[r2SCAN] TiNi9As2 (titanium nickel arsenide) (space group P4/mmm): absorption of a small sphere in water (400 to 700 nm) = 13 μm²/μm³, absorption of a small sphere in water (700 to 1350 nm) = 2.7 μm²/μm³
[r2SCAN] Ba-Pd-Zn-Ga compound BaPdZnGa (space group R3m): energy of formation = -0.54 eV per atom